With PET-OMAD-S (machine-learned potential), we obtain for the S_P defect in copper(I) phosphide (P63cm) (substitution level 1/6) a substitution energy of 0.4 eV. Calculations on Ti substituting for Ga in Ga2Se2Te (I41md) (1 in 16) with r²SCAN+rVV10 yield a cell spin magnetic moment of 1 μ_B and a largest atomic spin magnetic moment of 0.861 μ_B. With r2SCAN meta-GGA, we obtain for the neutral Mn_Si defect in MnPd5Si (P4/mmm) (relative to the pure elements, supercell of 28 atoms) an E_f of 2.5 eV. With DFT-LDA, we obtain for the (110) facet of TaV4Mo5 (P4/mmm) (8.7 Å thick layer) (remark: doubtful: it includes the strain energy of another functional's geometry) a surface formation energy of 3.2 J/m^2. Calculations on Au substituting for Ru in Sc2RuAgC (P4/mmm) (1 in 6) with r2SCAN meta-GGA yield a substitution energy of 0.5 eV. Calculations on the (101) facet of YV2Al4 (I4/mmm) (4.1 Å thick layer) with r2SCAN meta-GGA yield an average nearest-neighbor distance of 2.523 Å, a slab thickness between the outermost nuclei of 2.509 Å and a minimum nearest-neighbour distance of 2.046 Å. With r²SCAN+D3(BJ)-ATM, we obtain for the Bi_Se defect in a sheet of Sn2S3Se (substitution level 1/6) a cell spin magnetic moment of 1 μ_B and a largest atomic spin magnetic moment of 0.304 μ_B. With DFT (PBEsol), we obtain for the (10-10) surface of ZrIrP (P-62m) (5.5 Å film) a work function φ of 3.6 eV. Calculations on the (110) facet of Nb2MoNi (P4/mmm) (6.8 Å thick layer) with DFT (PBEsol) yield a DOS within ~0.2 eV of E_F of 1.005 states/eV per atom. Calculations on SrPb2F6 (Immm) with HSE06 hybrid DFT yield a calculated E_g of 5.9 eV. Calculations on the (100) facet of SrRuPF (P4/nmm) (8.0 Å thick layer) with vdW-DF3-opt1 yield a work function φ of 3.8 eV. With HSE06 hybrid DFT, we obtain for TbAl2Ge2 (P-3m1) a net spin moment of 1.2 μ_B/atom. With DFT (PBEsol), we obtain for the (110) facet of Tl2WCl4Br2 (C2/m) (11.4 Å thick layer) a surface formation energy of 0.1 J/m^2. Calculations on the Fe_Pt defect (site 2 of 4) in Zr2NbPt9 (P4/mmm) (substitution level 1/18) with HSE06 hybrid DFT (remark: doubtful: the average over energy may be far from the value at the Fermi level itself, and can even change the other way) yield a DOS within ~0.4 eV of E_F of 0.270 states/eV per atom. With r²SCAN+rVV10, we obtain for the neutral Vac_Ni defect (site 1 of 5) in VNi14Ge (P4/mmm) (relative to the pure elements, supercell of 32 atoms) (remark: doubtful) an E_f of 1.4 eV. Calculations on a vanadium-for-Ta substitution (next to 12 Mn, 3 Ta and 1 Ti) in TiTa3Mn8 (P3m1) (substitution level 1/9) with r2SCAN meta-GGA (remark: doubtful) yield a DOS within ~0.4 eV of E_F of 0.870 states/eV per atom, a spin polarization around the Fermi energy of 26.50 %, a cell spin magnetic moment of 26.82 μ_B and a largest atomic spin magnetic moment of 1.576 μ_B. With DFT (PBEsol), we obtain for a neutral In vacancy (site 1 of 3) in Y2Sc2In3N7 (R3m) (42-atom cell) (remark: doubtful: it relaxed to a cell whose proportions differ from the given one's by over 8%) a cell spin magnetic moment of 1.749 μ_B and a largest atomic spin magnetic moment of 0.216 μ_B. Calculations on the (110) facet of Ti2Nb2CN3 (P4/mmm) (6.5 Å thick layer) with r2SCAN meta-GGA yield a work function φ of 2.9 eV. With HSE06 hybrid DFT, we obtain for the (110) facet of Zn2PAt (I-42d) (6.3 Å thick layer) a calculated E_g of 3.0 eV. Calculations on the neutral V_Br defect (2-fold site) in RbTaSBr4 (C2) (supercell of 28 atoms) with r2SCAN meta-GGA yield a cell spin magnetic moment of 1 μ_B and a largest atomic spin magnetic moment of 0.398 μ_B. Calculations on a neutral V vacancy in VNbO4 (C2/c) (24-atom cell, from the pure elements) with r2SCAN meta-GGA yield an E_f of 4.2 eV. Calculations on the Ba_La defect (site 1 of 2) in MgLa3In12 (P4/mmm) (substitution level 1/6) with HSE06 hybrid DFT yield a DOS within ~0.4 eV of E_F of 0.363 states/eV per atom. Calculations on the Sb_Se defect in Sr5Se4Te (I4/m) (substitution level 1/16) with PET-OMat-S (machine-learned potential) yield a substitution energy of 2.9 eV. Calculations on the (101) facet of Tl2SeI4 (I4/mmm) (17.6 Å thick layer) with DFT-LDA yield an EA of 4.2 eV. With HSE06 hybrid DFT, we obtain for the (100) facet of K2MgGeS4 (I-42m) (3.8 Å thick layer) an EA of 2.7 eV. Calculations on the (010) facet of CaH2PbO2Br2 (Cm) (7.8 Å thick layer) with HSEsol yield an IP of 6.6 eV. With MS0, we obtain for the Si_As defect (9-fold site) in CaRh6As4 (P-6m2) (substitution level 1/12) a DOS within ~0.4 eV of E_F of 0.438 states/eV per atom. With PBEsol+D3, we obtain for Bi2Se2Te (R3m) (remark: doubtful: it includes the strain energy of another functional's geometry) a heat of formation of -0.3 eV/atom. Experiment gives Bi2Se2Te (R-3m) a formation enthalpy of -128 kJ/mol. With sX-LDA, we obtain for the (100) facet of mercury selenide (Pmn21) (7.9 Å thick layer) (remark: doubtful: a label or description may not fit the structure that was computed) an EA of 4.7 eV. Calculations on the (11-20) facet of HgZn2S3 (P3m1) (5.8 Å thick layer) with r²SCAN+SOC (remark: doubtful: it includes the strain energy of another functional's geometry) yield a surface formation energy of 0.4 J/m^2. With v2-sregTM, we obtain for MgPd7Sb2As2 (C2/m) a DOS within ~0.4 eV of E_F of 0.438 states/eV per atom. Calculations on the Ga_Fe defect in LiLa2FeO6 (R-3) (substitution level 1/4) with r2SCAN meta-GGA (remark: not the ground state) yield a substitution energy of 2.5 eV.